Calculated properties

r²SCAN ΔSCF on r²SCAN+rVV10 geometries run on β-Si3N4 (0001) facet functionalized with OH at 6.0/nm² and NH at 6.0/nm², surface N atom (bonded to 2 H and 2 Si; donating 2 H bonds to O; 1.3 Å below the adsorbate-free surface's top heavy atom) beside intact adsorbed HfCl4, surface coverage 0.67 nm⁻² (remark: its lab check passed, but had no case like this; the surface is metastable, as it has a lower form; a bond of the surface opens) finished: N 1s XPS binding energy referred to the vacuum level of the surface before adsorption and calibrated to a single measured peak = 405.85 eV, EB(N 1s) − EB(substrate N 1s) = 3.03 eV, initial-state component of the N 1s binding energy shift with respect to the substrate line = 2.39 eV, N 1s XPS shift due to final-state effects, measured from the substrate's own peak = 0.64 eV
r²SCAN ΔSCF on r²SCAN+rVV10 geometries run on α-cristobalite SiO2(101) surface with 4.9 single silanol groups per nm², N atom (in C3H9AlNO; bonded to 2 H and Al; accepting an H bond from O) of the adsorbed product of the step O-AlMe(OiPr)* + NH3 → O-Al(NH2)(OiPr)* + CH4 (earlier: AlMe2(OiPr) monomer binds at O-H and loses Me as CH4), surface coverage 0.61 nm⁻² (remark: its lab check passed, but had no case like this; the product may have lower forms) finished: N 1s XPS binding energy referred to the vacuum level of the surface before adsorption and calibrated to a single measured peak = 404.01 eV